Simulation summary

La<sub>4</sub>ScTe<sub>5</sub> in I4/mmm by r2SCAN+rVV10 -> resistivity–mean free path product along the worst axis 25.4 ×10⁻¹⁶ Ω m²
YRh<sub>4</sub>Zn<sub>3</sub> in P4/mmm by r²SCAN -> bare plasma frequency ω<sub>pl</sub> 4.80 eV, RMS Fermi velocity 5.40 ×10⁵ m/s, λ × ρ<sub>0</sub> 11.8 ×10⁻¹⁶ Ω m², min. plasma freq. 4.57 eV, largest intraband plasma frequency 4.91 eV, figure of merit ρλ along the optimal transport axis 11.6 ×10⁻¹⁶ Ω m²
CuMgF6 in P312 by r²SCAN -> valence-band separation E<sub>v1</sub> − E<sub>v2</sub> within the VBM spin channel 0.35 eV, separation of the valence-band edges of the two spin channels 0.27 eV
Ca2MgSn5 in Pbam by r²SCAN -> average QTAIM charge of Ca 1.31 e, average QTAIM charge of Mg 1.36 e, average QTAIM charge of Sn -0.80 e
Ce<sub>2</sub>NSCl<sub>2</sub> in Pmc2<sub>1</sub> by HSE -> max abs(m) in Ce atomic spheres 0.69 μ_B, max abs(m) in N atomic spheres 0.31 μ_B
CaCuScTeS<sub>2</sub> in Cmcm by r²SCAN -> magnitude of the Cu quadrupole coupling constant 15.8 MHz, highest Cu NQR frequency 8.05 MHz, V<sub>zz</sub>(Sc) 1.97 ×10²¹ V/m², Sc-site field-gradient asymmetry parameter 0.45, magnitude of the Sc quadrupole coupling constant 10.5 MHz, highest Sc NQR frequency 2.20 MHz
Mg<sub>6</sub>InSn<sub>5</sub> in Immm by r²SCAN -> real part of the relative permittivity at 633 nm -4.1, dielectric loss factor ε″ at 633 nm wavelength 18
AgAuSe in Cc by r2SCAN+rVV10 -> average electron effective mass 0.25 m_e